Computed values

* EtSH adsorbed on hydroxylated hexagonal La2O3(0001), with 10.0 OH per nm², coverage 0.83 per nm², intact: r²SCAN+rVV10 (remark: one of several forms of this termination; the surface is metastable, as it has a lower form; at best metastable, as a reacted form is lower in r2SCAN+rVV10) shortest bond length between an S atom of the adsorbate and an La atom of the surface 3.58 Å, shortest hydrogen bond donated by the adsorbate's S-H group, H···O distance 1.96 Å, largest change in S-H bond length on adsorption 0.024 Å, largest change in S-C bond length on adsorption 0.010 Å